reaction MoO2(acac)2* + O* → MoO2(acac)* + CH3C(O)2CHC(CH3)O* on Mo(111), acac: acetylacetonate / RPBE//rev-vdW-DF2 (remark: this method puts whole depositions too far uphill) / reaction energy with each species adsorbed separately -0.37 eV
Al(dmap)(CH₃)₂(ads) → Al(CH₃)₂(ads) + dmap(ads) on Al-terminated Ni₂Al₃(101̄1), dmap: 1-dimethylamino-2-propoxide / r2SCAN+rVV10//rev-vdW-DF2 (remark: this method puts whole depositions too far uphill) / reaction energy with each species adsorbed separately -0.42 eV
CH₃C(CH)C(CH)CH₃(a) → CH₃C(C)C(CH)CH₃(a) + H(a) on RuAl(110)-Al/Ru / optB88-vdW//rev-vdW-DF2 (remark: not checked against measurements) / reaction energy with each species adsorbed separately -0.40 eV
the reaction Al(CH3)2F* → Al(CH3)F* + CH3* on Al/Co-terminated CoAl(110) / optB88-vdW//rev-vdW-DF2 (remark: this method puts whole depositions too far uphill) / reaction energy with each species adsorbed separately -0.62 eV
hydroxylated bixbyite In2O3(111), with 3.4 bridging OH per nm², reaction O-H* + O-In(NMe2)2* → (O)2In(NMe2)* + HNMe2 (later ligand exchange; following O-H* + In(NMe2)3 → O-In(NMe2)2* + HNMe2; the grafted In is bonded to two O of the surface), 1.78 nm² cell / rev-vdW-DF2//r2SCAN+rVV10 (remark: not checked against measurements) / ΔE_rxn (separated products, best site found) 1.27 eV / reaction energy to the adsorbed products, before desorption -0.05 eV
amorphous Y2Si2O7, reaction Si-O + HF → Si-F + H-O of one molecule with one Si-O bond, at one 1.64 Å bond picked for a low transition state, with the attacked Si bonded to 4 O, and the leaving O to 1 Si and 2 Y at angles of 106° and 147° to the bond / r2SCAN+rVV10 (remark: this method missed its lab check on reaction energies; a learned potential made the glass; other bonds change too; the search is unsure in glasses with a metal; the molecule splits at another bond first) / net reaction energy E_rxn (reference: molecule in vacuum and empty glass matrix, negative values favorable) -0.58 eV
(2×1) phase of Cl-covered Ge(001), reaction Ge2H6(g) + Cl* → GeH3* + GeH3Cl(g) (exchange with a surface group; the two bonds swap partners) at a surface Sn atom next to Ge, 2.56 nm² cell / r2SCAN+rVV10 (remark: not checked against measurements; other bonds change too) / energy of reaction between isolated reactants and isolated products -0.32 eV / energy of the adsorbed products relative to the separated reactants, before desorption -0.48 eV / energy required to desorb the gaseous product 0.15 eV
step cyclo[CH(SiI₂)CHCHCHCH]* → (C5H5)* + SiI₂* on Mo/Si-terminated tetragonal MoSi₂(110) / RPBE//rev-vdW-DF2 (remark: not checked against measurements) / reaction energy with each species adsorbed separately 0.46 eV